First-principles data

compound & system & functional & remark & result \\
\hline
a-SiO2 carrying 2.1 trimethylsilyloxy groups and 2.1 OH per square nanometre & C atom (in C3H6O; bonded to 3 H and C; one of 2 alike) of reacted acetone (turned into C4H9O (with CH3 from the slab, on Si)), areal coverage of 0.69 per square nanometer & HSE06 ΔSCF on r2SCAN+rVV10 geometries & not checked against measurements; one small patch, and a learned potential made the glass; the surface is metastable, as it has a lower form; other products may be lower & C 1s CLS referenced to C bonded to 3 H and C in the free acetone molecule -1.73 eV \\
monoclinic HfO2 & O-site C neighboring Hf-site Ti, charge -1, spin 1/2, on the O site with 4 Hf at a mean 2.20 Å, about C1 symmetry, nucleus: O with 3 Hf at 2.11 to 2.18 Å and 1 Ti at 2.31 Å, 2.55 Å from the atom with the most spin & DFT-HSE06 & this charge is never the stable one & spin-up minus spin-down p occupation in the atom's PAW sphere 0.049 electrons \\